Simulation summary

DFT (PBEsol) gives AgCuCl₂ (P4/mmm, tetragonal) (at the lattice parameters of NaAgCl₂) an average nearest-neighbor distance of 2.745 Å and a mean bond length between the Cu site and its 6 nearest neighbours of 2.750 Å.
DFT (PBEsol) predicts that PrBa₂SbO₆ (Fm3̄m, cubic) ((110) plane strained biaxially by +2.4%, remaining dimensions unchanged) has an average nearest-neighbor distance of 2.262 Å, a minimum first-shell coordination distance d_min of Sb of 2.035 Å and a maximum distance from Sb to its first-shell neighbors of 2.052 Å.
DFT (PBE) gives an isolated sheet of YLaGeI₂ (in-plane εxx = εyy = -1.5%) an average nearest-neighbor distance of 3.072 Å, a z_max − z_min of the atomic positions of 7.412 Å, a minimum first-shell coordination distance d_min of Y of 2.933 Å and a maximum distance from Y to its first-shell neighbors of 3.174 Å.
DFT (PBE) predicts that an isolated sheet of Bi₂Se₃ (dibismuth triselenide) has an average nearest-neighbor distance of 2.924 Å, a z_max − z_min of the atomic positions of 7.039 Å, a lattice parameter a of 4.185 Å and a mean first-shell distance at the Se site of 2.993 Å.
DFT (PBE) predicts that an isolated sheet of TaS₂ (tantalum disulphide) (in-plane εxx = εyy = +2%) has an average nearest-neighbor distance of 2.500 Å, a z_max − z_min of the atomic positions of 3.085 Å, a minimum first-shell coordination distance d_min of Ta of 2.500 Å and a maximum distance from Ta to its first-shell neighbors of 2.500 Å.
DFT (PBEsol) gives ZnBe₃O₄ (Amm2, orthorhombic) (applied [001]–[010] shear of +2.4%) an average nearest-neighbor distance of 1.659 Å, a minimum first-shell coordination distance d_min of O of 1.587 Å and a maximum distance from O to its first-shell neighbors of 1.949 Å.
DFT (PBEsol) predicts that fluorite-type cobalt disilicide (Fm3̄m, cubic) (-3% strain along [111], no Poisson relaxation) has an average nearest-neighbor distance of 2.258 Å, a minimum first-shell coordination distance d_min of Si of 2.258 Å and a maximum distance from Si to its first-shell neighbors of 2.284 Å.
r2SCAN+rVV10 predicts that Ga2OTeI2 (Pmm2) (on the lattice of Cr2OTeI2) has an average nearest-neighbor distance of 2.537 Å and a mean first-shell distance at the Ga site of 2.486 Å.
DFT (PBE) gives an isolated sheet of SnMoS₄ an average nearest-neighbor distance of 2.452 Å, a z_max − z_min of the atomic positions of 2.863 Å, a lattice parameter a of 3.475 Å, a lattice constant b of 6.514 Å and a mean bond length between the Mo site and its 6 nearest neighbours of 2.437 Å.
r2SCAN meta-GGA gives Re₃B (Cmcm, orthorhombic) ((001) plane strained biaxially by -2.25%, remaining dimensions unchanged) an average nearest-neighbor distance of 2.191 Å, a minimum first-shell coordination distance d_min of Re of 2.178 Å and a maximum distance from Re to its first-shell neighbors of 2.204 Å.
DFT (PBE) predicts that SrTl (Pm-3m) (on the lattice of SrCd) has an average nearest-neighbor distance of 3.521 Å and a mean bond length between the Tl site and its 8 nearest neighbours of 3.521 Å.
DFT (PBEsol) predicts that Al₅InP₆ (Pmm2, orthorhombic) (at the lattice parameters of InAl₅As₆) has an average nearest-neighbor distance of 2.464 Å and a mean bond length between the P site and its 4 nearest neighbours of 2.486 Å.
r2SCAN meta-GGA gives C15 Laves phase BaPd2 (Fd-3m) (+2.4% biaxial strain in the (001) plane, other dimensions held) an average nearest-neighbor distance of 3.025 Å, a minimum first-shell coordination distance d_min of Ba of 3.339 Å and a maximum distance from Ba to its first-shell neighbors of 3.528 Å.
DFT (PBEsol) predicts that Sn₃Ge₃N₈ (R3̄m, rhombohedral) ((0001) plane strained biaxially by +2.25%, remaining dimensions unchanged) has an average nearest-neighbor distance of 2.069 Å, a minimum first-shell coordination distance d_min of Ge of 2.047 Å and a maximum distance from Ge to its first-shell neighbors of 2.093 Å.
r2SCAN meta-GGA gives IrPdSi2 (Pmn21) (+3% biaxial strain in the (001) plane, other dimensions held) an average nearest-neighbor distance of 2.419 Å, a minimum first-shell coordination distance d_min of Ir of 2.434 Å and a maximum distance from Ir to its first-shell neighbors of 3.035 Å.
DFT (PBEsol) gives Mg₂SSe (P4̄m2, tetragonal) (+1% strain along [110], no Poisson relaxation) an average nearest-neighbor distance of 2.495 Å, a minimum first-shell coordination distance d_min of S of 2.473 Å and a maximum distance from S to its first-shell neighbors of 2.473 Å.
DFT (PBE) predicts that Al₂GaAsSb₂ (Pm, monoclinic) (applied [010]–[100] shear of +0.75%) has an average nearest-neighbor distance of 2.579 Å, a minimum first-shell coordination distance d_min of As of 2.492 Å and a maximum distance from As to its first-shell neighbors of 2.578 Å.
DFT (PBEsol) gives Ag₂K₂SeTe (P4mm, tetragonal) (+2.4% strain along [001], no Poisson relaxation) an average nearest-neighbor distance of 3.010 Å, a minimum first-shell coordination distance d_min of Ag of 2.806 Å and a maximum distance from Ag to its first-shell neighbors of 2.860 Å.
DFT (PBEsol) gives 2H-aluminum monophosphide (applied [112̄0]–[0001] shear of +3.38%) an average nearest-neighbor distance of 2.360 Å, a minimum first-shell coordination distance d_min of P of 2.360 Å and a maximum distance from P to its first-shell neighbors of 2.377 Å.
DFT (PBE) gives Ga₂NSb (P3m1, trigonal) (at the lattice parameters of Ga₂NAs) an average nearest-neighbor distance of 2.100 Å and a mean bond length between the Sb site and its 4 nearest neighbours of 2.514 Å.
DFT (PBEsol) gives In₃Au₃Ti₂ (Amm2, orthorhombic) (at the lattice parameters of Hf₂Au₃In₃) an average nearest-neighbor distance of 2.878 Å and a mean bond length between the Ti site and its 12 nearest neighbours of 3.008 Å.
DFT (PBEsol) predicts that Ta₂CaSrO₆ (Amm2, orthorhombic) (at the lattice parameters of SrCaRu₂O₆) has an average nearest-neighbor distance of 2.084 Å and a mean bond length between the Ta site and its 6 nearest neighbours of 2.035 Å.
PBE+D3(BJ) gives As₂S₃ (arsenious sulfide) (C2/m, monoclinic) (at the lattice parameters of P₂S₃) an average nearest-neighbor distance of 2.364 Å and a mean first-shell distance at the As site of 2.464 Å.
DFT (PBEsol) predicts that BiAuBa (P6₃/mmc, hexagonal) (at the lattice parameters of BaAgBi) has an average nearest-neighbor distance of 3.109 Å and a mean bond length between the Au site and its 3 nearest neighbours of 2.841 Å.